Simulation summary

1. Sr3Mg4In2 in C2/m: r²SCAN color coordinate L* 79, CIELAB a* 7, CIELAB yellow-blue coordinate b* 7, CIELAB chroma C* 10
2. Al2Rh in I4/mmm, #139: r²SCAN color coordinate L* 71, CIELAB a* 4, CIELAB yellow-blue coordinate b* -1, CIELAB chroma C* 4
3. InSc4Zr in Pmmm, #47: r²SCAN color coordinate L* 79, CIELAB a* 0.00, CIELAB yellow-blue coordinate b* 7, CIELAB chroma C* 7
4. Al6Cu6Y in Immm, #71: r²SCAN color coordinate L* 80, CIELAB a* 0.00, CIELAB yellow-blue coordinate b* 2, CIELAB chroma C* 2
5. Mo6V in R-3m, #166: r²SCAN color coordinate L* 81, CIELAB a* 0.00, CIELAB yellow-blue coordinate b* 1, CIELAB chroma C* 1
6. HfPt5Zn4 in P4/mmm, #123: r²SCAN color coordinate L* 80, CIELAB a* 4, CIELAB yellow-blue coordinate b* 10, CIELAB chroma C* 11
7. HfZn6Zr2 in P6/mmm, #191: r²SCAN color coordinate L* 74, CIELAB a* 1, CIELAB yellow-blue coordinate b* 4, CIELAB chroma C* 4
8. Ti6BiN in R-3m: r²SCAN color coordinate L* 82, CIELAB a* -3, CIELAB yellow-blue coordinate b* 4, CIELAB chroma C* 5
9. La2Ni7Al12 in P-6: r²SCAN color coordinate L* 77, CIELAB a* 1, CIELAB yellow-blue coordinate b* -3, CIELAB chroma C* 3
10. Cr4VW5 in P4/mmm, #123: r²SCAN color coordinate L* 80, CIELAB a* -1, CIELAB yellow-blue coordinate b* 0.00, CIELAB chroma C* 1
11. GaPt12Y3 in P4/mmm, #123: r²SCAN color coordinate L* 80, CIELAB a* -2, CIELAB yellow-blue coordinate b* -7, CIELAB chroma C* 8
12. rock-salt ErSb in Fm-3m: r²SCAN+rVV10 color coordinate L* 69, CIELAB a* 1, CIELAB yellow-blue coordinate b* 1, CIELAB chroma C* 1
13. Rh2SiZn in P4/mmm, #123: r²SCAN color coordinate L* 75, CIELAB a* 2, CIELAB yellow-blue coordinate b* 2, CIELAB chroma C* 2
14. S3SiTe4Y8 in R-3m, #166: r²SCAN+rVV10 color coordinate L* 64, CIELAB a* 5, CIELAB yellow-blue coordinate b* 6, CIELAB chroma C* 8
15. Mg2NiZr in P4mm, #99: r²SCAN color coordinate L* 75, CIELAB a* 0.00, CIELAB yellow-blue coordinate b* -6, CIELAB chroma C* 6
16. AlAsC2V4 in P-6m2, #187: r²SCAN color coordinate L* 77, CIELAB a* -1, CIELAB yellow-blue coordinate b* 5, CIELAB chroma C* 5
17. B2CoSc in Pnma, #62: r²SCAN color coordinate L* 75, CIELAB a* -2, CIELAB yellow-blue coordinate b* 2, CIELAB chroma C* 3
18. Ga2Ta2Y in I4/mmm, #139: r²SCAN color coordinate L* 70, CIELAB a* 3, CIELAB yellow-blue coordinate b* -6, CIELAB chroma C* 6
19. BaCaP2Pd2 in P-3m1, #164: r²SCAN color coordinate L* 70, CIELAB a* 14, CIELAB yellow-blue coordinate b* 1, CIELAB chroma C* 14
20. Ga4LaPd2Ru in R-3m, #166: r²SCAN color coordinate L* 76, CIELAB a* -1, CIELAB yellow-blue coordinate b* 2, CIELAB chroma C* 2
21. CsCl-type CaHg: r²SCAN color coordinate L* 85, CIELAB a* 5, CIELAB yellow-blue coordinate b* 13, CIELAB chroma C* 14
22. La2Au3Ga4Al in P-4m2: r²SCAN color coordinate L* 78, CIELAB a* 2, CIELAB yellow-blue coordinate b* 2, CIELAB chroma C* 3
23. Ba3O7Sb2 in I4/mmm, #139: r²SCAN color coordinate L* 25, CIELAB a* -6, CIELAB yellow-blue coordinate b* -20, CIELAB chroma C* 21
24. BiGaPd6 in P4/mmm, #123: r²SCAN color coordinate L* 86, CIELAB a* 0.00, CIELAB yellow-blue coordinate b* 1, CIELAB chroma C* 1